CsH2PO4 (CDP) [Fdd2] by TPSS -> electron effective mass m* 0.49 m_e